DFT results

r2SCAN+rVV10 run on UCsOSe2 in P2_1/m finished: magnetic moment = 0.00 μB per atom
r2SCAN+U run on TiMn7Ca7SrO22 in Cm finished: magnetic moment = 0.45 μB per atom
r2SCAN+rVV10 run on C4H9FeN2O2S in C2/m finished: magnetic moment = 0.00 μB per atom
DFT-r2SCAN run on GaCo2CrC in P4/mmm finished: magnetic moment = 0.74 μB per atom
DFT-r2SCAN run on Mn2Sb3Te in Pm finished: magnetic moment = 0.00 μB per atom
r2SCAN+U run on Ti2LiO4 in C2/m finished: magnetic moment = 0.00 μB per atom
DFT-r2SCAN run on MoSc8 in I4/mmm finished: magnetic moment = 0.00 μB per atom
DFT-r2SCAN run on NbTiZr in C2/m finished: magnetic moment = 0.00 μB per atom
r2SCAN+U run on PtNi2Ag2O6 in C2/m finished: magnetic moment = 0.18 μB per atom
DFT-r2SCAN run on Rh3Na2O6 in C2/m finished: magnetic moment = 0.09 μB per atom
r2SCAN+rVV10 run on ReAgRbBr6 in P-31c finished: magnetic moment = 0.00 μB per atom
r2SCAN+U run on Mn2Ca2O5 in Ima2 finished: magnetic moment = 0.89 μB per atom
DFT-r2SCAN run on Mn2FeIr9 in P4/mmm finished: magnetic moment = 0.00 μB per atom
DFT-r2SCAN run on AlCrNb in Amm2 finished: magnetic moment = 0.00 μB per atom
DFT-r2SCAN run on Co5Ti3B2 in P4/mbm finished: magnetic moment = 0.00 μB per atom
DFT-r2SCAN run on Al4Sc5 in C2/m finished: magnetic moment = 0.00 μB per atom
DFT-r2SCAN run on RhCo2Ti5Zr2 in P4/mbm finished: magnetic moment = 0.00 μB per atom
DFT-r2SCAN run on Pt8Ni2Ta in C2/m finished: magnetic moment = 0.25 μB per atom
DFT-r2SCAN run on Yb5Rh4Ge10 in P4/mbm finished: magnetic moment = 0.00 μB per atom
DFT-r2SCAN run on V3Mn in Cmcm finished: magnetic moment = 0.00 μB per atom
r2SCAN+rVV10 run on Ti4InTe8 in R-3m finished: magnetic moment = 0.06 μB per atom
r2SCAN+rVV10 run on CsMnNpS3 in P21/m finished: magnetic moment = 0.00 μB per atom
DFT-r2SCAN run on TiMn3S6 in R3 finished: magnetic moment = 1.30 μB per atom
DFT-r2SCAN run on Ga3Ni12Ge in P4/mmm finished: magnetic moment = 0.21 μB per atom